Q: What does PBE give for TiMo2N3 (space group P-3m1)?
A: The V/N is 9.9 Å3/atom.